With PBE+U, we obtain for TmMn₄Cu₃O₁₂ [Im3̄] a formation energy of -1.8 eV/atom.
With LDA, we obtain for RuCo [Pm] (remark: doubtful: it includes the strain energy of another functional's geometry) a formation energy of 0.2 eV/atom.